- one Ru atom coadsorbed with 0.25 monolayer of S on Cu(111): RPBE (remark: the same calculation in r2SCAN+rVV10 missed its lab check on metal adatoms; functionals disagree on its spin; the added element's arrangement is assumed) ΔE_ads from the free atom (negative = exothermic) -4.535 eV